Task: estimate the DFT-r2SCAN result for Hf3Ti3Ge2B [P-62m].
Answer: bulk modulus 152 GPa

Task: estimate the r2SCAN+rVV10 result for cubic BaTe(100) covered by rhombohedral La4Ti3O12(10-14).
Answer: work of separation 0.701 J/m², shortest distance across 2.47 Å and interface dipole -0.0620 eV